Calculated properties

formula; space group; system; method; density of states within about 0.2 eV of the Fermi level [states/eV per atom]
MgSc2Se; R-3m; (11-20) surface, 9.0 Å film; DFT-PBEsol; 0.922